First-principles data

We ran r2SCAN on diffusion of interstitial fluorine in tantalum diboride (P6/mmm, no. 191) ((001) in-plane diffusion, highest-lying saddle configuration, fluorine neighboured by 2 B) (remark: the real crystal is probably full of vacancies, unlike this ideal one) and found that its shortest F-B distance is 1.54 Å, its distance of F from the nearest ideal B site is 1.17 Å and its length of F's hop is 0.93 Å.